r2SCAN gives orthorhombic Li3N (lithium nitride) in Cmcm, no. 63 a median energy of the optical transitions of 5.604 eV and an energy relative to the Pm-3m structure of -9.22 meV/atom. rev-vdW-DF2 gives trigonal S2Se4TaTe2V3 in P3m1, no. 156 a formation energy of -0.71 eV/atom. WC predicts that cubic AgH6MnNa in F-43m, no. 216 has a net magnetic moment of 0.33 μB/atom. PBEsol predicts that monoclinic As5Ce in P21/m, no. 11 (under 3 GPa) has a volume of 20.6 Å³/atom.